DFT results

Task: estimate the r²SCAN result for substitutional cobalt on the ruthenium site (site 2 of 2) in NbRu3 (P4/mmm, tetragonal) (-1.6% biaxial strain in the (001) plane, 1/24 doping).
Answer: substitution energy 0.21 eV